Computed values

formula & case & functional & intrinsic atomic orbital charge on Rh [e] & intrinsic atomic orbital charge on the benzotriazole ligand [e] & mean intrinsic atomic orbital charge per water ligand [e] & intrinsic atomic orbital charge on the most positive H [e] \\
\hline
aqueous [Rh(C6H5N3)(H2O)5]³⁺ & octahedral, singlet, ligand bound by 1 ring N, protonated at ring N; ligand, in any protonation state: benzotriazole & ωB97M-V/SMD//B3LYP-D4 with no outer waters & 1.40 & 0.38 & 0.24 & 0.457 \\